DFT results

Compound  Space group  Case  Functional  Remark  Result  expt.
KLaRe2O6  Cmmm  -  HSE06  -  ΔE_f -2.06 eV per atom  -
MgCr3Te6  P-31m  transition: Curie  r²SCAN fit to orders  -  mean-field Curie temperature from energy mapping 601 K; paramagnetic Curie temperature θ_p by total-energy mapping of magnetic orders 600 K; magnon bandwidth from energy mapping 164 meV; spin-wave stiffness D from energy mapping 479 meV Å²  -
MnNb3Se8  R3m  -  r²SCAN+rVV10  -  maximum local magnetic moment 2.93 μ_B; saturation magnetic polarisation J_s 0.00 T; energy of the lowest non-ferromagnetic order relative to the ferromagnetic state -1 meV per magnetic atom  -
GaZr2MoN5  C2/m  -  r2SCAN  -  magnetic moment 0.00 Bohr magnetons per atom  -
ZnHf2O5  Cmc21  -  r2SCAN  -  ΔE_f -3.22 eV per atom  -
LaAsS  Pnma  -  r²SCAN+rVV10  -  average volume per atom 23.9 A^3/atom  -
Mg3MnFe4Mo4O16  P2  -  r²SCAN+U  -  bulk modulus K 176 GPa  -
(21-30) CoAuO2 surface  P63/mmc  NSP calculation  r2SCAN  -  γ_surf 1.58 J/m^2  -
KBa3Ir2NbO12  R3m  -  r2SCAN  the magnetic order is undecided  maximum local magnetic moment 0.96 μ_B; saturation magnetic polarisation J_s 0.00 T  -
LiV2Mo4N8  Cmcm  -  PBEsol  -  bulk modulus K 270 GPa  -
ScCrTe2  P-3m1  -  r2SCAN  -  bulk modulus K 54 GPa  -
LaCu(CO3)2  P21  NSP calculation  r²SCAN+rVV10  -  calculated bandgap 2.79 eV  -
Ni3ZrO5  Cm  -  r²SCAN+U  -  average volume per atom 10.7 A^3/atom  -
Ni2TeS  P4/nmm  -  r²SCAN+rVV10  -  maximum local magnetic moment 0.70 μ_B; saturation magnetic polarisation J_s 0.00 T; magnitude of the spin polarization at the Fermi level 0.00 %; energy of the lowest non-ferromagnetic order relative to the ferromagnetic state -20 meV per magnetic atom  -
Cu2FeAlO5  P-1  -  r²SCAN+U  -  average volume per atom 10.2 A^3/atom  -
Tb6CrSbTe  P-6  -  r2SCAN  4f moments left out  magnetic moment 0.12 Bohr magnetons per atom  -
Bi2Se3 (dibismuth triselenide)  P63/m  -  r²SCAN+rVV10  -  ρ 7.14 g/cm3; energy relative to competing phases 44 meV per atom; cohesive energy (E_coh) 3.03 eV per atom  Bi2Se3 (R-3m): cohesive energy 2.62 eV per atom (heats of formation); Bi2Se3 (hexagonal, R-3m): density 7.5 g/cm³ (298 K)
CsTl2Fe3O6  P321  -  r²SCAN+rVV10  -  energy gain of the lowest magnetic state found (collinear or noncollinear) over the trial's own order 0.0 meV per magnetic atom; non-collinear energy gain ΔE at fixed cell and atomic positions 0.0 meV per magnetic atom; noncollinear stabilization energy relative to the most stable collinear configuration 0.0 meV per magnetic atom; energy gain of noncoplanar order over the lowest coplanar or collinear state 0.0 meV per magnetic atom; stabilization energy of the lowest collinear or noncollinear state relative to the ferromagnet 463 meV per magnetic atom; net magnetization μ₀M with unconstrained spin directions 0.00 T  -
D019 Mn3Ga  P63/mmc  -  PBEsol+DMFT at 600 K with a fixed double counting, paramagnetic  -  energy gap from paramagnetic DMFT 0.0 eV; largest single-axis instantaneous local moment from dynamical mean-field theory 3.51 μ_B; largest PM-state long-lived site magnetic moment along one axis calculated with DMFT 3.30 μ_B  Mn3Ga (tetragonal DO22, I4/mmm): band gap 0 eV (a metal, no gap)
BiP2O6F  P-1  -  r²SCAN+rVV10  -  ΔE_f -2.27 eV per atom  -
Mg2Fe13V8O32  C2/m  -  r2SCAN  -  magnetic moment 0.04 Bohr magnetons per atom  -
AgGaAl2  R-3m  -  r2SCAN  -  bulk modulus K 88 GPa  -
(001) Ag5(BF4)2F4 surface  P-1  -  r2SCAN  -  VBM depth below vacuum 7.00 eV  -
Mn3CrSe6  R-3  -  r2SCAN  -  maximum local magnetic moment 4.07 μ_B; saturation magnetic polarisation J_s 0.83 T; magnitude of the spin polarization at the Fermi level 100 %; energy of the lowest non-ferromagnetic order relative to the ferromagnetic state 55 meV per magnetic atom  -